compound  space group  method  net moment [μB/atom]
tetragonal BiCuOTe (bismuth copper oxytelluride)  P4/nmm, tetragonal  r2SCANh  0.00
monoclinic ordered Pt₃Cd₀.₅Zn₁.₅  P2₁/m, monoclinic  r²SCAN  0.00